compound  symmetry  method  modulus of elasticity in shear [GPa]  Young's modulus of elasticity [GPa]  lab value
rhombohedral Ca6La14BeSn7O42  R3, #146  DFT (r2SCAN)  55  141  -
tetragonal NaBa2La2Zn12  I4/mmm, #139  r2SCAN+rVV10  17  43  -
orthorhombic Ca3La2Th4Sb9  Immm, #71  DFT (r2SCAN)  33  84  -
rhombohedral H2Si2O3  R-3m, #166  r2SCAN+D4  29  73  -
rhombohedral Sr3Zn2As2Se2  R-3m, #166  r2SCAN+rVV10  35  86  -
cubic BaTiO3  Pm-3m, #221  r2SCAN+rVV10  122  301  Young's modulus = 120 GPa (cubic, ceramic, above Tc); BaTiO3 (tetragonal, P4mm): shear modulus = 67 GPa (polycrystal, 293 K)
AlSi4C4N  Pmn21  DFT (r2SCAN)  185  435  -
ScAl3O6  R3  DFT (r2SCAN)  127  322  -